compound & symmetry & case & theory & remark & formation energy [eV] \\
\hline
Cs$_{2}$RbAgF$_{6}$ & #225 & neutral antisite Cs on the Rb sublattice, 40-atom cell, from the pure elements & r²SCAN & doubtful: it includes the strain energy of another functional's geometry & 0.34 \\
TiIrO4 & Cmmm & neutral H interstitial, 24-atom cell, from the pure elements & r²SCAN+rVV10 & doubtful: it includes the strain energy of another functional's geometry & -0.51 \\
In4P3Sb & P3m1 & neutral In vacancy (site 3 of 4), 32-atom cell, from the pure elements & MACE-MPA-0 (machine-learned potential) & - & 2.91 \\
SiGe & #1 & neutral antisite Ge on the Si sublattice (site 1 of 5), 30-atom cell, Ge-rich & r²SCAN & - & 0.04 \\
Mo$_{3}$SnS$_{8}$ & #187 & neutral Mo-site vacancy (site 2 of 2), 36-atom cell, from the pure elements & r²SCAN+D3(BJ) & - & 6.11 \\
C15 TiCo$_{2}$ & #227 & neutral antisite Ti on the Co sublattice, 24-atom cell, Co-rich & SevenNet-l3i5 (machine-learned potential) & - & 1.07 \\
MgZnO$_{2}$ & #166 & neutral O-site vacancy, 28-atom cell, from the pure elements & SevenNet-0 (machine-learned potential) & - & 5.66 \\
Ge$_{2}$Sn & #164 & neutral Ge-site vacancy (next to 4 Ge), 24-atom cell, Sn-rich & PBE & - & 2.02 \\
YScTa$_{2}$Ga$_{4}$As$_{4}$ & #21 & neutral As-site vacancy (14-fold site), 24-atom cell, from the pure elements & PBEsol & - & 1.90 \\
inverse perovskite barium lithium hydride & - & neutral Li-site vacancy, 40-atom cell, from the pure elements & PBEsol+D3(BJ) & doubtful: it includes the strain energy of another functional's geometry & 3.49 \\
BiSb$_{3}$Te$_{6}$ & #1 & neutral Sb-site vacancy (site 3 of 3), 30-atom cell, from the pure elements & LDA & doubtful: it includes the strain energy of another functional's geometry & 1.80 \\
IrSb$_{3}$ (iridium triantimonide) & #204 & neutral antisite Ir on the Sb sublattice, 32-atom cell, Sb-rich & PET-MAD-S 1.6 (machine-learned potential) & - & 4.32 \\
GeHf$_{3}$O$_{8}$ & #115 & neutral Hf-site vacancy (site 1 of 2), 24-atom cell, from the pure elements & MACE-MPA-0 (machine-learned potential) & - & 17.08 \\
zinc-blende CdSe & F-43m & neutral O interstitial, 32-atom cell, Cd-rich & MACE-MPA-0+D3(BJ) (machine-learned potential) & - & -0.02 \\
Cs$_{2}$FeCdC$_{6}$N$_{6}$ & #225 & neutral Cs-site vacancy, 32-atom cell, from the pure elements & PET-OMat-S (machine-learned potential) & - & 3.03 \\
Fe$_{7}$Ru & #229 & neutral Ru-site vacancy, 32-atom cell, Ru-rich & PBEsol & - & 1.80 \\